When a dangling bond on a Ge atom back-bonded to three Ge atoms, with H added, near the interface between HfO₂ and Ge(001) (0.6 Å into the Ge from interface 2, the lower (001) face of Ge against HfO2) is calculated with DFT-r2SCAN (remark: one site in one model; a lower structure may be missing; not checked against measurements), the binding energy ΔE_b at E_F − E_V(Ge) = 0 (reference: H interstitial 5.3 Å into the Ge, positive for a bound state) is 1.87 eV, the energy required to move the bound H to an interstitial site 5.3 Å into the Ge when the Fermi level lies at mid-gap of Ge is 1.87 eV and the H binding energy referenced to an interstitial site 5.3 Å inside the Ge (Fermi energy at the CBM of Ge, positive if favorable) is 1.72 eV.